formula  space group  functional  remark  result
AgCrS2  R-3m  DFT-r2SCAN  -  electron density-of-states effective mass 2.1 m_0; conduction band effective density of states N_c at room temperature 7.9e+19 per cm³; spacing of the two lowest conduction bands in the spin channel of the CBM 0.51 eV; hole effective mass 1.6 m_0; hole density-of-states effective mass 2.2 m_0; N_V (300 K) 8.4e+19 per cm³
La2Br5Cl  Pm  r2SCAN+rVV10 shifted to the HSE06 gap  -  RI (long-wavelength limit) 2.00; electronic contribution to the dielectric constant 4.01; n(589 nm) 2.05; birefringence Δn at long wavelengths 0.053; birefringence Δn at 589 nm 0.058; Abbe value 28
La5SrP6  C2/m  r2SCAN+rVV10  -  B_0 71 GPa
lithium dihydrogen arsenate  Pna21  r2SCAN shifted to the HSE06 gap  -  refractive index at 589 nm for light polarized along a 1.54; n_b(589 nm) 1.59; real part of the refractive index for E ∥ c at 589 nm 1.60
Cr21Fe2C6  Fm-3m  DFT-r2SCAN  metallic, and in good metals electrons carry most of the heat  bulk-to-shear modulus ratio 1.69; longitudinal wave velocity 7.67 km s⁻¹; shear wave velocity 4.41 km s⁻¹; Debye-averaged speed of sound 4.90 km s⁻¹; Θ_D 673 K; lower limit of lattice thermal conductivity 2.0 W/m-K
Ni2YbH6  P6/mmm  DFT-r2SCAN  -  orbital-resolved DOS at E_F for Yb 5d (eV⁻¹ per Yb atom) 0.19; orbital-resolved DOS at E_F for Yb 4f (eV⁻¹ per Yb atom) 3.03; orbital-resolved DOS at E_F for Ni 3d (eV⁻¹ per Ni atom) 0.36; orbital-resolved DOS at E_F for H 1s (eV⁻¹ per H atom) 0.035
C7H7IO2  P21  r2SCAN+rVV10  -  elastic stiffness C44 10.1 GPa; elastic stiffness C55 6.9 GPa; elastic stiffness C66 7.4 GPa; elastic stiffness C15 -0.6 GPa; elastic stiffness C25 3.3 GPa; elastic stiffness C35 -3.1 GPa
Ni2SrK3F9  P-3m1  r2SCAN+U  -  avg. Bader vol. (K) 19.5 Å^3; avg. Bader vol. (Sr) 16.5 Å^3; avg. Bader vol. (Ni) 8.7 Å^3; avg. Bader vol. (F) 15.1 Å^3
SnTiPt2  Cmcm  DFT-r2SCAN  -  plasma frequency 3.86 eV; v_F,rms 4.58 ×10⁵ m/s; figure of merit ρ_0λ 16.4 ×10⁻¹⁶ Ω m²; smallest intraband plasma frequency 3.15 eV; Drude plasma energy (maximum over directions) 4.90 eV; resistivity × MFP along the best axis 10.9 ×10⁻¹⁶ Ω m²
HfUSr2N4  P2/m  DFT-r2SCAN  -  total magnetic moment per atom 0.00 μB/atom
Nb5P4  I4/m  DFT-r2SCAN  -  plasma frequency 2.32 eV; v_F,rms 3.16 ×10⁵ m/s; figure of merit ρ_0λ 30.9 ×10⁻¹⁶ Ω m²; smallest intraband plasma frequency 1.93 eV; Drude plasma energy (maximum over directions) 2.94 eV; resistivity × MFP along the best axis 20.2 ×10⁻¹⁶ Ω m²
Au2Er  I4/mmm  DFT-r2SCAN  -  N(E_F) with SOC 0.33 per eV per atom
Sr3MgZn8  R3m  DFT-r2SCAN  -  volume 20.9 Å³/atom
ZnNi2Mg  I4/mmm  DFT-r2SCAN  -  average Mg Bader charge 1.58 e; average Ni Bader charge -0.74 e; average Zn Bader charge -0.09 e
PdNi2Se4  P-1  DFT-r2SCAN  -  B_0 81 GPa
CsAgGa2Br8  P-3  r2SCAN+rVV10  -  avg. Bader vol. (Cs) 38.9 Å^3; avg. Bader vol. (Ag) 20.0 Å^3; avg. Bader vol. (Ga) 12.8 Å^3; avg. Bader vol. (Br) 36.6 Å^3
PtFe2Ba3O9  P-3m1  DFT-HSE06  -  theoretical electronic band gap 0.00 eV
Hf4AgN3  R-3m  DFT-r2SCAN  -  shear modulus G 108 GPa; elastic modulus (E) 275 GPa; Poisson's ratio (μ) 0.27; density 13 g/cm^3; K 197 GPa; universal anisotropy 0.45
C10H18N2O3  P21  r2SCAN + SOC  -  spin splitting of the valence band 1 meV; SOC-induced conduction-band spin splitting 0.00 meV
Sr6Au2S  Pnnm  DFT-r2SCAN  -  EFG tensor eigenvalue V_zz for S 0.42 ×10²¹ V/m²; asymmetry parameter of the electric field gradient at S 0.94; absolute value of the nuclear quadrupole coupling constant of sulfur 0.696 MHz; highest zero-field quadrupole resonance frequency of the S nuclei 0.396 MHz
Zn10Pd2Y  Fmmm  DFT-r2SCAN  -  formation energy per atom -0.32 eV per atom
AgYS2  Pnma  DFT-r2SCAN  -  EFG tensor eigenvalue V_zz for Ag -11.2 ×10²¹ V/m²; asymmetry parameter of the electric field gradient at Ag 0.37; EFG tensor eigenvalue V_zz for Y -1.38 ×10²¹ V/m²; asymmetry parameter of the electric field gradient at Y 0.52
Ir9Fe2Cr  P4/mmm  DFT-r2SCAN  -  d ln M/d ln V 1.55; K 304 GPa
MnCdK2Br6  P21/c  r2SCAN+U+rVV10  -  3p-projected electron count per K site in the occupied bands 6.0; potassium 3p band centre (filled states only, valence band top at zero) -12.13 eV; 4d-projected electron count per Cd site in the occupied bands 10; cadmium 4d band centre (filled states only, valence band top at zero) -7.58 eV; 3d-projected electron count per Mn site in the occupied bands 5.2; manganese 3d band centre (filled states only, valence band top at zero) -3.25 eV
Rb2TeI4  I4/mmm  r2SCAN+rVV10  -  formation energy per atom -1.03 eV per atom
NiRb2I5  I4mm  r2SCAN+U+rVV10  -  average Rb Bader charge 0.84 e; average Ni Bader charge 0.67 e; average I Bader charge -0.47 e
Rb3Pb2PuS6  C2/m  r2SCAN+rVV10  -  total magnetic moment per atom 0.00 μB/atom
Y7Te  Cmcm  DFT-r2SCAN  -  volume magnetization μ_0M 0.019 T; spin polarization of the density of states at the Fermi level -10 %
Au3Zn2Ga2  C2/m  DFT-r2SCAN  -  real part of the dielectric constant at a wavelength of 633 nm -17; imaginary part of the relative permittivity at 633 nm 20
Mo5V4  C2/m  DFT-r2SCAN  -  abs. cross section per particle volume (small sphere in water, 400–700 nm) 10 μm²/μm³; abs. cross section per particle volume (small sphere in water, 700–1350 nm) 3.7 μm²/μm³
anti-Ruddlesden-Popper Ba4Sb2O  I4/mmm  r2SCAN+rVV10  -  theoretical min. direct gap 0.91 eV; theoretical E_g (with SOC) 0.72 eV
CuIr6Ti5  Immm  DFT-r2SCAN  -  formation energy per atom -0.84 eV per atom